DFT results

anti-aligned bilayer CaI2 under interlayer sliding (initial stacking AbC AcB, final stacking AbC BaC), stacking notation starts at the bottom, capitals mark anions / rev-vdW-DF2 (remark: the same calculation in r2SCAN+rVV10 missed its lab check; sensitive to the choice of valence shells) / width of a shear domain wall (Frenkel-Kontorova model): 2.91 nm
bilayer of H-MoSeTe (Te-Mo-Se from the bottom) on H-MoSeTe (Se-Mo-Te from the bottom) sliding from AbA BcB to AbA CaC stacking, stacking notation starts at the bottom, capitals mark anions / optB86b-vdW (remark: the same calculation in r2SCAN+rVV10 missed its lab check; sensitive to the choice of valence shells) / width of a shear domain wall (Frenkel-Kontorova model): 3.76 nm
AbbA BccB → AbbA CaaC sliding transition in GaSe-type Ga2SSe bilayers with S faces at the interface (Se-Ga-Ga-S below, S-Ga-Ga-Se above), stacking notation starts at the bottom, capitals mark anions / LDA (remark: the same calculation in r2SCAN+rVV10 missed its lab check) / width of a shear domain wall (Frenkel-Kontorova model): 4.03 nm